DFT results

| formula | symmetry | system | theory | remark | result |
|---|---|---|---|---|---|
| Cu3PSe4 | Pmn21 | neutral Se vacancy (site 3 of 3), 32-atom cell | PBEsol | - | computed E_LUMO − E_HOMO 0.125 eV |
| HfSe2 | P-3m1 | under -3% of biaxial strain in the (0001) plane | LDA+SOC | - | computed E_LUMO − E_HOMO 0.000 eV |
| R8 Si | - | point defect C_{Si} (site 2 of 2), 1-in-32 replacement | r²SCAN | - | computed E_LUMO − E_HOMO 0.000 eV |
| Mo4SSeTe6 | Pm | In substituting for Mo (site 1 of 4), 1 in 8 | rev-vdW-DF2 | - | computed E_LUMO − E_HOMO 0.000 eV |
| HfSnS4 | Imma | point defect P_{S} (next to 1 Hf and 2 Sn), 1-in-16 replacement | WC | - | computed E_LUMO − E_HOMO 0.189 eV |
| MoSSe | P-6m2 | In substituting for Mo (next to 6 Se), 1 in 8 | PBE+D3(BJ) | - | computed E_LUMO − E_HOMO 0.000 eV |
| In2BSbAs2 | Cm | neutral point defect Sb_{B}, calculated in a cell of 30 atoms | PBE+D3(BJ) | - | computed E_LUMO − E_HOMO 0.180 eV |
| As15Te | P1 | middle one of the dopant pairs | PBEsol | - | computed E_LUMO − E_HOMO 0.000 eV |
| β-InSe | - | point defect As_{Se}, 1-in-16 replacement | PBE+D3(BJ) | doubtful: the moment doesn't fit the electron count, so bands are partly filled on this k-mesh | computed E_LUMO − E_HOMO 0.000 eV |
| CdHg2Zn3Te6 | P3m1 | neutral point defect Cd_{Hg} (site 2 of 2), calculated in a cell of 36 atoms | LDA | - | computed E_LUMO − E_HOMO 0.119 eV; computed width of the largest electronic gap close to EF 0.250 eV |
| Ga4AsSb3 | Amm2 | - | PBEsol | - | computed E_LUMO − E_HOMO 0.018 eV |
| In3GaAlP5 | R3m | point defect Pb_{In} (site 3 of 3), Pb doping level: 16.7% | PBE | - | computed E_LUMO − E_HOMO 0.000 eV |